Simulation summary

LDA on rescaled PBEsol geometries gives the step edge parallel to [011] between (100) terraces of metallic rhodium [Fm-3m, cubic] (obtained from the unreconstructed stepped (7 -1 1) surface with single-layer steps and 9.3 Å terraces) (remark: the same calculation in r2SCAN+rVV10 missed its lab check) a step formation energy per period of 239 meV and a step formation energy per length of 90.0 meV/Å.

RPBE on rescaled PBEsol geometries predicts that the close-packed B-type step (triangular microfacet) on the (111) surface of cobalt disilicide (cubic fluorite, unreconstructed, terrace termination: full Si-Co-Si layer, step height: one layer, vicinal plane: (110), terrace width: 4.3 Å, edge: lowest in PBEsol energy at midpoint μ, least coordinated edge atom: Co (CN 6), edge composition: stoichiometric) (remark: the same calculation in r2SCAN+rVV10 missed its lab check) has a step formation energy per period of 578 meV and a step formation energy per length of 151.8 meV/Å.

GGA-PBEsol predicts that the step edge parallel to [011] between (100) terraces of titanium mononitride [Fm-3m, cubic] (unreconstructed single-layer step, vicinal (7 -1 1) surface, terrace width 10.4 Å, most stable edge termination in PBEsol at mid-range chemical potentials, lowest-coordinated atom 3-fold N, excess of 0.5 N atoms per period relative to bulk plus terraces) (remark: the same calculation in r2SCAN+rVV10 missed its lab check) has a step formation energy per period (chemical potentials midway between the pure elements' limits) of 1060 meV, a step formation energy per length (chemical potentials midway between the pure elements' limits) of 356.1 meV/Å, a step formation energy per period (Ti-rich, at pure Ti's chemical potential) of 2032 meV and a step formation energy per period (N-rich, at pure N's chemical potential) of 89 meV.

GGA-PBEsol predicts that the close-packed A-step edge (square microfacet) on the (111) face of nickel disilicide (CaF2-type, unreconstructed vicinal (335), 12.1 Å wide terraces terminated by a complete Si-Ni-Si trilayer, stoichiometric monolayer-high step, lowest-energy edge (PBEsol, midpoint of the chemical potential range), least coordinated atom Si (CN = 5)) (remark: the same calculation in r2SCAN+rVV10 missed its lab check) has a step formation energy per period of 750 meV and a step formation energy per length of 196.8 meV/Å.

RPBE on rescaled PBEsol geometries predicts that the [-12-10] step (for a miscut toward (0001)) on the (10-11) surface of ruthenium metal [P63/mmc, hexagonal] (vicinal surface: (20-23), unreconstructed, step height: one layer, terrace width: 10.8 Å, terrace termination: short d_12, edge termination: lowest PBEsol energy, min. CN: 7 (Ru)) (remark: the same calculation in r2SCAN+rVV10 missed its lab check; depends on the convention for the terraces' area, here their perpendicular projection) has a step formation energy per period of 309 meV and a step formation energy per length of 113.3 meV/Å.

RPBE on rescaled PBEsol geometries predicts that the ledge along [011] on the (100) surface terminated by the Al layer of nickel monoaluminide [Pm-3m, cubic] (unreconstructed single-layer step, from vicinal (6 -1 1) with terrace width 12.2 Å, most stable edge termination in PBEsol at midpoint chemical potentials, its lowest-coordinated atom being 7-fold coordinated Al, deficient by 1 Al per period relative to the bulk and terraces) (remark: the same calculation in r2SCAN+rVV10 missed its lab check) has a step formation energy per period (chemical potentials midway between the pure elements' limits) of 135 meV, a step formation energy per length (chemical potentials midway between the pure elements' limits) of 32.7 meV/Å, a step formation energy per period (Ni-rich, at pure Ni's chemical potential) of -509 meV and a step formation energy per period (Al-rich, at pure Al's chemical potential) of 779 meV.